| compound | symmetry | system | method | remark | result |
|---|---|---|---|---|---|
| fluorinated (0001)-oriented α-phase Al₂O₃ with 15.3 bridging F nm⁻², loaded with 5.8 HF nm⁻² | - | 1.37 nm² cell | r²SCAN+rVV10 | a rebuilt layer, which a real surface needn't reach; from a provisional projection | mean ICOHP of the intact back bonds to Al before the modification (lifted surface O bonded to 2 H of the added atoms) -4.21 eV; mean ICOHP of the intact back bonds to Al after the modification (lifted surface O bonded to 2 H of the added atoms) -5.41 eV |
| PdSe (palladium(II) selenide) | P4₂/m, No. 84 | r2SCAN structure | r²SCAN | its Fermi surface is small, so slight doping could change this greatly; it has a gap, or nearly one, in some functional, so may be no metal | mean Fermi velocity 2.50 ×10⁵ m/s |